{"compound": "S5 Ta1 Te1 Zr2", "space_group": "#8", "method": "HSE06+D3(BJ)", "density of states within about 0.4 eV of the Fermi level [states/eV per atom]": 0.295}
{"compound": "As2 Cu1 Yb1", "space_group": "#129", "method": "HSE06", "density of states within about 0.4 eV of the Fermi level [states/eV per atom]": 0.491}
{"compound": "S3 Se1 Ta1 W1", "system": "P dopant on a S site (site 1 of 3) in a sheet, 1 in every 18 substituted", "method": "HSE06", "density of states within about 0.4 eV of the Fermi level [states/eV per atom]": 0.274}
{"compound": "Mo1 S8 W1 Zr2", "space_group": "#25", "system": "neutral S-site vacancy (next to 1 W and 2 Zr), supercell of 24 atoms", "method": "LDA", "density of states within about 0.4 eV of the Fermi level [states/eV per atom]": 0.499}
{"compound": "Al2 Co5 Pt1", "space_group": "#38", "method": "r2SCAN", "density of states within about 0.4 eV of the Fermi level [states/eV per atom]": 0.841, "spin polarisation near the Fermi level [%]": -64.60, "largest spin moment on one atom [μB]": 1.790}
{"compound": "Al6 Fe1", "space_group": "#63", "system": "Ge dopant on an Al site (site 2 of 3), 1 in every 24 substituted", "method": "LDA", "density of states within about 0.4 eV of the Fermi level [states/eV per atom]": 0.354}
{"compound": "MnCo2Ge", "space_group": "Fm-3m", "system": "Ir substituting for Mn, 12.5% Ir", "method": "MVS", "density of states within about 0.4 eV of the Fermi level [states/eV per atom]": 0.448, "spin polarisation near the Fermi level [%]": -1.75, "net spin moment of the cell [μB]": 42.31, "largest spin moment on one atom [μB]": 3.357}
{"compound": "Mo3 Ta5", "space_group": "#107", "system": "vanadium dopant on a Ta site (site 1 of 4), 1 in every 20 substituted", "method": "HSE06", "density of states within about 0.4 eV of the Fermi level [states/eV per atom]": 0.739}
{"compound": "Au2 Cu1 Sn3", "space_group": "#63", "method": "r2SCAN", "density of states within about 0.4 eV of the Fermi level [states/eV per atom]": 0.354}
{"compound": "CoNi4Si10", "space_group": "C2/m", "system": "neutral Co-on-Si antisite (site 3 of 5), 45-atom cell", "method": "PBEsol", "density of states within about 0.4 eV of the Fermi level [states/eV per atom]": 0.310, "spin polarisation near the Fermi level [%]": -9.57, "net spin moment of the cell [μB]": 1.197, "largest spin moment on one atom [μB]": 0.877}
{"compound": "N6 Nb5 Zr1", "space_group": "#155", "system": "neutral Nb-site vacancy (site 2 of 2), supercell of 48 atoms", "method": "r2SCAN", "density of states within about 0.4 eV of the Fermi level [states/eV per atom]": 0.272}
{"compound": "UNi2Al3", "space_group": "Cmmm", "method": "BEEF-vdW", "density of states within about 0.4 eV of the Fermi level [states/eV per atom]": 0.942, "largest spin moment on one atom [μB]": 2.053}